DFT results

## AlAs in F-43m, recoiling As atom, bonded to 4 Al, 144-atom cell at 0 K, kicked about 3° off [100], 52° from pointing at a bonded neighbour, on a line that passes 1.9 Å from the Al atom 4.3 Å ahead, one trajectory after a recoil of 13.1 eV
RPBE on r²SCAN geometries results
remark: not checked against measurements
stored energy of the relaxed damage: 4.98 eV